Calculations on monoclinic Cs<sub>4</sub>SbFeO<sub>5</sub> in Cm, #8 with PBE+U yield a largest local magnetic moment (spin contribution) of 4.090 μ_B.
With DFT (r2SCAN), we obtain for cubic Rh<sub>3</sub>O<sub>4</sub> in Fd-3m, #227 a largest local magnetic moment (spin contribution) of 1.925 μ_B.